DFT (r2SCAN) gives Pd$_6$C (palladium carbide) (space group C2/m) a volume per atom of 14.0 Å^3/atom.
r2SCAN+rVV10 gives VO (space group Pmmn) a calculated E$_g$^dir of 1.89 eV.